C18H10N2S2 (Pmn21); r²SCAN+rVV10; average electron effective mass 8.30 m₀